Computed values

According to vdW-DF-cx, Mn<sub>6</sub>O (#162) has an average volume per atom of 9.9 Å^3/atom.